crystal & space group & functional & remark & result \\
\hline
ScTbS$_{3}$ & R32 & hybrid DFT (HSE06) & 4f levels left out & theoretical E$_{g}$ (direct) 3.13 eV \\
ZnLi$_{6}$ON$_{2}$ & R$\bar{3}$m & hybrid DFT (HSE06) & - & theoretical E$_{g}$ (direct) 3.16 eV; ρ 2.63 g/cm3; ΔE vs. competing phases -5 meV atom⁻¹ \\